First-principles data

hydroxylated monoclinic HfO2(-111) surface (2.3 terminal OH/nm², 2.3 bridging OH/nm²), N atom (in C6H18N3Sn; bonded to 2 C and Sn) of the adsorbed product of the step O-H* + Sn(NMe2)4 → O-Sn(NMe2)3* + HNMe2, surface concentration Γ = 0.76 nm⁻² by r2SCAN ΔSCF on r2SCAN+rVV10 geometries (remark: its lab check passed, but had no case like this; the product may have lower forms) → N 1s binding energy (referenced to the vacuum level of the adsorbate-free surface, calibrated to one measured line) 402.93 eV